DFT results

* AsIrTe (Pmn21, no. 31), +1% biaxial strain in the (100) plane: SevenNet-0 (machine-learned potential) E_strained − E_unstrained 1.771 meV per atom, avg. in-plane stress (+ = tension) 1.323 GPa
* delta′-NbN (P63/mmc), +1.6% uniaxial strain along [0001]: SevenNet-l3i5 (machine-learned potential) E_strained − E_unstrained 3.710 meV per atom, uniaxial stress σ (positive in tension) 7.180 GPa
* α-PbO2-type GeO2 (Pbcn), +3% shear strain between [010] and [100]: PET-MAD-S 1.6 (machine-learned potential) E_strained − E_unstrained 4.429 meV per atom, stress in shear 5.155 GPa
* Ba2Bi2O2S3 (C2/m, no. 12), -0.75% biaxial strain in the (100) plane: CHGNet 0.3.0 (machine-learned potential) E_strained − E_unstrained 0.244 meV per atom, avg. in-plane stress (+ = tension) -0.169 GPa